Computed values

1. clean rutile TiO2(110) surface, surface Ti atom (bonded to 5 O; 1.4 Å below the surface's top heavy atom; one of 6 alike): r2SCAN+rVV10 shortest Ti-O bond distance 1.80 Å, largest bonded Ti–O distance 1.94 Å